First-principles data

Q: What does r2SCAN+rVV10 with HSE06 band edges + a hydrogenic model with r2SCAN's band mass give for interstitial Na in zinc-blende InSb in F-43m (in the growth that favours it most, with chemical potentials relative to the elements of -0.75 eV for Na) (remark: an unsure finite-size correction; a lower state may be missing; not checked against measurements)?
A: The formation energy with Fermi level at valence band top (charge 0) is 0.23 eV.

Task: estimate the DFT (PBEsol) result for polar orthorhombic (Pca21) ZrO2 with Y on 12.5% of the cation sites and compensating vacancies on 3.12% of the O sites ((001) film, biaxial strain ε = +2%, one quasi-random cation arrangement in a Zr28Y4O62 cell) (remark: not checked against measurements; a more distorted form of the stress-free polar phase is lower).
Answer: mean static permittivity (at fixed strain) 28.2, static permittivity normal to the film (at fixed strain) 30.8, mean optical permittivity 5.28, static permittivity along the long axis a (at fixed strain) 23.6, static permittivity along b (at fixed strain) 30.3 and static permittivity along the polar axis c (at fixed strain) 30.8

Q: What does harmonic transition-state theory on r2SCAN+rVV10//rev-vdW-DF2 give for the reaction CHCH2CHC* → CCH2CHC* + H* on Rh(211) (remark: the same calculation in rev-vdW-DF2 missed its lab check on barriers; the slab's lower magnetic state isn't used)?
A: The log10 of the forward rate constant in s⁻¹ (200 °C) is 9.5, the log10 of the forward rate constant in s⁻¹ (300 °C) is 10.2, the log10 of the forward rate constant in s⁻¹ (400 °C) is 10.7 and the log10 of the backward rate constant in s⁻¹ (300 °C, per site at unit coverages) is 4.0.

Q: What does r2SCAN + Boltzmann transport with a constant mean free path give for Ni3Sn-type Mg3Cd (r2SCAN-optimized geometry) (remark: this method missed its lab check; the bands' parts of the mean Hall coefficient nearly cancel, so unequal scattering could change even its sign)?
A: The apparent carrier density from the size of the mean Hall coefficient at 295 K is 2.80 ×10²² cm⁻³ and the Hall mobility at 295 K per nm of mean free path is 1.57 cm²/(V s).

Q: What does hybrid DFT (HSE06) give for La on the Hf site in ferroelectric orthorhombic hafnium oxide (remark: less sure for a partly filled d or f shell; the host's gap may be too narrow; not checked against measurements)?
A: The transition level above valence band (0/-1) is 0.75 eV and the transition level below conduction band (0/-1) is 5.33 eV.

Task: estimate the transition-state theory on ωB97M-V//r2SCAN+rVV10 result for butanethiol adsorbed on Si0.5Ge0.5(100)(2×1) at 1 ML H coverage (one H on each dimer atom) (cell footprint 1.22 nm²) (remark: not checked against measurements; one random arrangement of the alloy).
Answer: log10 of the rate constant of molecular desorption in s⁻¹ (150 °C) 12.1 and log10 of the rate constant of molecular desorption in s⁻¹ (250 °C) 13.0

Q: What does a collision-limit estimate on CCSD(T)//PBE0-D3(BJ) give for the gas-phase reaction InMeCl2 → InMeCl + Cl (remark: not checked against measurements)?
A: The log10 of an upper bound on the high-pressure rate constant in s⁻¹ (200 °C) is -24.5, the log10 of an upper bound on the high-pressure rate constant in s⁻¹ (300 °C) is -17.2 and the log10 of an upper bound on the high-pressure rate constant in s⁻¹ (400 °C) is -12.0.

Task: estimate the r2SCAN + one-dimensional multiphonon theory with HSE06 coupling result for a defect pair of Mn on the Ga site and a Ga vacancy in gallium nitride (GaN) (total magnetic moment 1 μB for q = +2 and 2 μB for q = +1) (remark: the spin is unsure; may be a broken-symmetry spin state; such values missed their lab check badly, and real capture can be far faster).
Answer: direct multiphonon capture cross-section at 300 K (hole capture at charge +1) 1.1e-19 cm²